First-principles data

Compound & System & Theory & Remark & Vertical CTL from q = -1 to q = -2 with respect to the GaAs VBM [eV] & Franck-Condon relaxation energy in charge state -2 after the vertical transition from -1 [eV] & Vertical CTL from q = -2 to q = -1 with respect to the GaAs VBM [eV] & Franck-Condon relaxation energy in charge state -1 after the vertical transition from -2 [eV] & ΔQ (-1/-2) [amu^½ Å] \\
\hline
V_Ga close to the interface of Al$_{2}$O$_{3}$ on the Ga-terminated (001) face of GaAs & interface 1, upper (001) surface of GaAs, cation-terminated, adjoining Al$_{2}$O$_{3}$: site 0.1 Å within GaAs, bonded to 2 As + 3 O & hybrid DFT (HSE06) & one site in one model; a metastable level; includes a wider rearrangement of the stack; not converged with the cell's size; this method missed its lab check; includes rebonding & 1.63 & 0.76 & -0.11 & 0.98 & 25.9 \\